Ni2Mo3O8 (P63mc), (11-20) surface, slab: large
functional: the study of adsorption in HSE06 (starting from r²SCAN+rVV10's structures)
HSE06 adsorption energy of CO: -0.51 eV

trigonal Li$_2$PaI$_6$ (P$\bar{3}$1c), (10$\bar{1}$0) surface, slab: large
functional: the study of adsorption in HSE06 (starting from r²SCAN+rVV10's structures)
HSE06 adsorption energy of CO: -0.17 eV

tetragonal BeZnSi$_2$As$_4$ (I$\bar{4}$), (100) surface
functional: the study of adsorption in HSE06 (starting from r²SCAN's structures)
HSE06 adsorption energy of CO: -0.59 eV

HgSc2S4 (Fd-3m), (111) surface, slab: large
functional: the study of adsorption in HSE06 (starting from r²SCAN+rVV10's structures)
HSE06 adsorption energy of CO: -0.61 eV

monoclinic PtAlGeIrTe$_2$ (P2$_1$/c), (100) surface, slab: large
functional: the study of adsorption in HSE06 (starting from r²SCAN+D4's structures)
HSE06 adsorption energy of CO: -0.83 eV

trigonal MnAs$_2$O$_6$ (P$\bar{3}$1m), (10$\bar{1}$2) surface, slab: large
functional: the study of adsorption in HSE06 (starting from r²SCAN's structures)
HSE06 adsorption energy of CO: -0.41 eV

monoclinic CdZn$_2$Te$_3$ (Cc), (010) surface
functional: the study of adsorption in HSE06 (starting from r²SCAN+rVV10's structures)
HSE06 adsorption energy of CO: -0.17 eV

orthorhombic BeGa$_2$Se$_4$ (Pmn2$_1$), (010) surface
functional: the study of adsorption in HSE06 (starting from r²SCAN+rVV10's structures)
HSE06 adsorption energy of CO: -0.49 eV

orthorhombic Ni$_6$Pd$_5$Ge$_6$ (Amm2), (110) surface
functional: the study of adsorption in HSE06 (starting from r²SCAN's structures)
HSE06 adsorption energy of CO: -1.56 eV

monoclinic Ca$_2$Fe$_2$N$_3$ (C2/m), (001) surface
functional: the study of adsorption in HSE06 (starting from r²SCAN's structures)
HSE06 adsorption energy of CO: -1.68 eV

monoclinic AgCuZnSiS$_4$ (Pc), (010) surface, slab: large
functional: the study of adsorption in HSE06 (starting from r²SCAN's structures)
HSE06 adsorption energy of CO: -0.45 eV

orthorhombic Ni$_5$OF$_8$ (Immm), (100) surface
functional: the study of adsorption in HSE06 (starting from r²SCAN's structures)
HSE06 adsorption energy of CO: -0.60 eV

rhombohedral ZnAlSbSe (R3m), (11$\bar{2}$0) surface, slab: large
functional: the study of adsorption in HSE06 (starting from r²SCAN's structures)
HSE06 adsorption energy of CO: -0.46 eV

chalcopyrite AgAlS$_2$ (I$\bar{4}$2d), (110) surface, slab: large
functional: the study of adsorption in HSE06 (starting from r²SCAN's structures)
HSE06 adsorption energy of CO: -0.46 eV

tetragonal Ba$_2$SrIn$_2$O$_6$ (I4/mmm), (001) surface, slab: large
functional: the study of adsorption in HSE06 (starting from r²SCAN's structures)
HSE06 adsorption energy of CO: -0.63 eV

monoclinic Cu$_2$ReCl$_6$ (P2$_1$/c), (011) surface, slab: large
functional: the study of adsorption in HSE06 (starting from r²SCAN+rVV10's structures)
HSE06 adsorption energy of CO: -0.73 eV

monoclinic AgTaO$_3$ (C2/c), (100) surface, slab: large
functional: the study of adsorption in HSE06 (starting from r²SCAN's structures)
HSE06 adsorption energy of CO: -0.75 eV

Ca3HfP2Se2 (R-3m), (10-116) surface
functional: the study of adsorption in HSE06 (starting from r²SCAN+rVV10's structures)
HSE06 adsorption energy of CO: -0.68 eV

triclinic Ni$_4$Ta$_7$VO$_{24}$ (P1), (100) surface, slab: large
functional: the study of adsorption in HSE06 (starting from r²SCAN's structures)
remark: on one of two sides that nearly tie
HSE06 adsorption energy of CO: -0.51 eV

wurtzite-derived ZnTiN$_2$, (100) surface, slab: large
functional: the study of adsorption in HSE06 (starting from r²SCAN+rVV10's structures)
HSE06 adsorption energy of CO: -1.47 eV

monoclinic ScCrO$_4$Cl (C2/m), (001) surface
functional: the study of adsorption in HSE06 (starting from r²SCAN's structures)
HSE06 adsorption energy of CO: -0.23 eV

orthorhombic Mg$_2$HfTe$_4$ (Cmmm), (010) surface, slab: large
functional: the study of adsorption in HSE06 (starting from r²SCAN+rVV10's structures)
HSE06 adsorption energy of CO: -0.71 eV

tetragonal AgCuZnGeS$_4$ (I$\bar{4}$), (110) surface, slab: large
functional: the study of adsorption in HSE06 (starting from r²SCAN's structures)
HSE06 adsorption energy of CO: -0.64 eV

CsCuHfS3 (Cmcm), (010) surface, slab: large
functional: the study of adsorption in HSE06 (starting from r²SCAN+rVV10's structures)
HSE06 adsorption energy of CO: -0.16 eV